DFT results

According to r²SCAN, the (101) surface of InTe [I4/mcm] (8.1 Å film) has an electron affinity of 4.0 eV.